Simulation summary

LAK on r²SCAN geometries run on amorphous indium gallium zinc oxide with an atomic ratio of In:Ga:Zn = 1:2:1, In atom (with a share of the trapped electrons; neighbours O at 2.10, 2.12, 2.26 and 2.57 Å; nearest metal Ga at 2.72 Å; 1.48 Å from the defect) at an O vacancy with one H 3.3 Å away (charge -1; as H on metal; the missing O was bonded to 2 Ga and 1 Zn; the metals nearest to the vacant site are In at 1.5 Å, Ga at 1.8 Å, Zn at 2.1 Å, In at 3.2 Å and Ga at 3.3 Å) (remark: such values missed their lab check, which had only other elements; a learned potential made the glass; metals trap two of the electrons, and in HSE06 such forms are almost never as stable as charge +1) finished: ¹¹⁵In C_Q = -356 MHz, η_Q = 0.60
DFT (r2SCAN) run on a-InGaO (In:Ga = 3:1), In atom (with a share of the trapped electrons; neighbours O at 2.12, 2.18, 2.18, 2.30 and 2.45 Å; nearest metal Ga at 3.12 Å; 2.07 Å from the defect) at an O vacancy (charge 0; the missing O was bonded to 2 In and 1 Ga; nearest metals In at 1.9 Å, In at 2.1 Å, Ga at 2.1 Å, In at 3.4 Å and In at 3.5 Å) (remark: such values missed their lab check, which had only other elements; a learned potential made the glass; it may ionize in a larger cell) finished: ¹¹⁵In C_Q = -193 MHz, η_Q = 0.40
LAK on r²SCAN geometries run on a-InGaO (In:Ga = 1:2), In atom (with a share of the trapped electrons; neighbours O at 2.06, 2.28, 2.43 and 2.48 Å; nearest metal Ga at 2.70 Å; 1.53 Å from the defect) at an O vacancy (charge 0; the missing O was bonded to 1 In and 2 Ga; nearest metals Ga at 1.5 Å, In at 1.5 Å, Ga at 2.5 Å, Ga at 3.3 Å and In at 3.4 Å) (remark: such values missed their lab check, which had only other elements; a learned potential made the glass) finished: ¹¹⁵In C_Q = -390 MHz, η_Q = 0.59
HSE06 on r²SCAN geometries run on a-InGaO (In:Ga = 2:1), In atom (bonded to 6 O; 3.64 Å from the defect) at interstitial H (charge -1; as H on metal; nearest metals In at 2.0 Å, In at 2.0 Å, Ga at 3.0 Å, Ga at 3.2 Å and In at 3.5 Å) (remark: such values missed their lab check, which had only other elements; a learned potential made the glass; usually not the lowest form at this charge; includes a lasting rearrangement of the glass) finished: ¹¹⁵In C_Q = 97 MHz
LAK on r²SCAN geometries run on amorphous indium gallium zinc oxide with an atomic ratio of In:Ga:Zn = 3:2:1, In atom (bonded to 6 O; 3.40 Å from the defect) at an O vacancy holding one H (charge -1; as H on metal; the missing O was bonded to 2 In and 2 Ga; nearest metals Ga at 1.6 Å, Ga at 1.7 Å, In at 2.5 Å, In at 2.9 Å and In at 3.5 Å) (remark: such values missed their lab check, which had only other elements; a learned potential made the glass; metals trap two of the electrons, and in HSE06 such forms are almost never as stable as charge +1; includes a lasting rearrangement of the glass) finished: ¹¹⁵In C_Q = -141 MHz
LAK on r²SCAN geometries run on non-crystalline In2O3, In atom (bonded to 5 O at 2.05 to 2.28 Å) (the higher in coupling of 2 such), defect-free, quenched sample 5 (remark: such values missed their lab check, which had only other elements; a learned potential made the glass) finished: ¹¹⁵In C_Q = 145 MHz
DFT (r2SCAN) run on amorphous InGaZnO4 (cooled at 3 K/ps), In atom (bonded to 5 O; to 6 O without the defect; 1.96 Å from the defect) at an O vacancy with one H 2.9 Å away (charge -1; as H on metal; the missing O was bonded to 3 In; the metals nearest to the vacant site are In at 1.9 Å, In at 1.9 Å, In at 2.0 Å, Zn at 2.9 Å and Ga at 3.5 Å) (remark: such values missed their lab check, which had only other elements; a learned potential made the glass; metals trap two of the electrons, and in HSE06 such forms are almost never as stable as charge +1; includes a lasting rearrangement of the glass) finished: ¹¹⁵In C_Q = -141 MHz, η_Q = 0.81
r²SCAN with semicore states run on amorphous indium gallium zinc oxide with an atomic ratio of In:Ga:Zn = 2:1:2, In atom (bonded to 4 O at 2.04 to 2.10 Å), defect-free, quenched sample 5 (remark: such values missed their lab check, which had only other elements; a learned potential made the glass; the sign means little, as η is near 1) finished: ¹¹⁵In C_Q = -186 MHz
LAK on r²SCAN geometries run on a-InZnO (In:Zn = 5:1), In atom (bonded to 5 O; to 6 O without the defect; 2.63 Å from the defect) at an O vacancy (charge +2; the missing O was bonded to 3 In; nearest metals In at 2.5 Å, In at 2.6 Å, In at 2.6 Å, In at 3.4 Å and In at 3.4 Å) (remark: such values missed their lab check, which had only other elements; a learned potential made the glass) finished: ¹¹⁵In C_Q = 375 MHz
HSE06 on r²SCAN geometries run on amorphous In-Ga-Zn oxide (In:Ga:Zn = 2:1:1), In atom (bonded to 5 O; 3.53 Å from the defect) at an O vacancy (charge +2; the missing O was bonded to 3 In and 1 Zn; nearest metals In at 2.2 Å, In at 2.4 Å, In at 2.4 Å, Zn at 2.9 Å and Ga at 3.5 Å) (remark: such values missed their lab check, which had only other elements; a learned potential made the glass; includes a lasting rearrangement of the glass) finished: ¹¹⁵In C_Q = 170 MHz
DFT (r2SCAN) run on amorphous indium gallium zinc oxide with an atomic ratio of In:Ga:Zn = 3:1:1, In atom (bonded to 4 O; to 5 O without the defect; 2.02 Å from the defect) at an O vacancy (charge +2; the missing O was bonded to 2 In and 1 Ga; nearest metals Ga at 1.8 Å, In at 2.0 Å, In at 2.5 Å, In at 3.4 Å and Zn at 3.5 Å) (remark: such values missed their lab check, which had only other elements; a learned potential made the glass; includes a lasting rearrangement of the glass) finished: ¹¹⁵In C_Q = -417 MHz, η_Q = 0.52
DFT (r2SCAN) run on amorphous indium gallium zinc oxide with an atomic ratio of In:Ga:Zn = 10:1:1, In atom (neighbours O at 2.14, 2.25, 2.25, 2.41 and 2.57 Å; H at 1.75 Å; nearest metal Zn at 3.06 Å; 1.75 Å from the defect) at an O vacancy holding one H (charge -1; as H on metal; the missing O was bonded to 4 In; nearest metals In at 2.0 Å, In at 2.5 Å, In at 2.5 Å, Ga at 2.7 Å and In at 3.2 Å) (remark: such values missed their lab check, which had only other elements; a learned potential made the glass; it may ionize in a larger cell; metals trap two of the electrons, and in HSE06 such forms are almost never as stable as charge +1; includes a lasting rearrangement of the glass) finished: ¹¹⁵In C_Q = -437 MHz, η_Q = 0.29
HSE06 on r²SCAN geometries run on amorphous indium gallium zinc oxide with an atomic ratio of In:Ga:Zn = 4:1:1, In atom (bonded to 6 O; 3.72 Å from the defect) at interstitial H (charge -1; as H on metal; nearest metals Ga at 1.6 Å, In at 2.8 Å, In at 3.1 Å, In at 3.3 Å and Ga at 3.3 Å) (remark: such values missed their lab check, which had only other elements; a learned potential made the glass; usually not the lowest form at this charge) finished: ¹¹⁵In C_Q = -227 MHz
LAK on r²SCAN geometries run on amorphous In-Ga-Zn oxide (In:Ga:Zn = 2:3:1), In atom (bonded to 5 O; to 6 O without the defect; 3.06 Å from the defect) at interstitial H (charge -1; as a hydroxyl; nearest metals In at 2.6 Å, Ga at 2.8 Å, In at 2.9 Å, Ga at 3.0 Å and In at 3.1 Å) (remark: such values missed their lab check, which had only other elements; a learned potential made the glass; metals trap two of the electrons, and in HSE06 such forms are almost never as stable as charge +1; includes a lasting rearrangement of the glass) finished: ¹¹⁵In C_Q = 238 MHz
DFT (r2SCAN) run on amorphous indium gallium zinc oxide with an atomic ratio of In:Ga:Zn = 1:4:1, In atom (bonded to 5 O; 3.44 Å from the defect) at an O vacancy (charge +2; the missing O was bonded to 2 Ga and 1 Zn; nearest metals Ga at 2.0 Å, Ga at 2.3 Å, Ga at 2.6 Å, Zn at 2.7 Å and In at 3.4 Å) (remark: such values missed their lab check, which had only other elements; a learned potential made the glass; includes a lasting rearrangement of the glass) finished: ¹¹⁵In C_Q = 209 MHz, η_Q = 0.77
LAK on r²SCAN geometries run on a-InZnO (In:Zn = 2:1), In atom (bonded to 5 O; to 4 O without the defect; 3.77 Å from the defect) at an O vacancy holding one H (charge -1; as H on metal; the missing O was bonded to 3 In and 1 Zn; nearest metals In at 1.8 Å, In at 2.3 Å, Zn at 2.7 Å, In at 3.7 Å and In at 3.8 Å) (remark: such values missed their lab check, which had only other elements; a learned potential made the glass; it may ionize in a larger cell; metals trap two of the electrons, and in HSE06 such forms are almost never as stable as charge +1) finished: ¹¹⁵In C_Q = -300 MHz